DFT results

When an O vacancy near the a-Al2O3/monolayer-WSe2 interface (1.7 Å into the amorphous Al2O3 from interface 1) is calculated with r²SCAN+rVV10 (remark: one site in one model; one charge is only metastable; a lower structure may be missing; the same calculation in HSE06 missed its lab check), the thermodynamic charge transition level ε(+2/0) relative to the valence band maximum of monolayer WSe2 is -0.05 eV.